Computed values

* Ti₂ZrRuN₄ [P6̄m2, No. 187], pressurized to 9 GPa: DFT-HSE06 (remark: doubtful: the cell isn't fully relaxed) computed band gap 0.00 eV
* Y₂BiO₂ [I4/mmm, No. 139], uniaxial strain ε = +3.6% along [100]: DFT-r2SCAN volume 20.4 Å³/atom
* tungsten trioxide [P4̄2₁m, No. 113], uniaxial strain ε = -2.4% along [001]: DFT-HSE06 (remark: doubtful) mean electron mass 0.42 m_e; vs experiment: unstrained WO3 (P21/c): electron mass 0.9 m_e (298 K, approximate value)
* C8H6CrSe4 [P-1]: evGW0@r2SCAN computed band gap 2.93 eV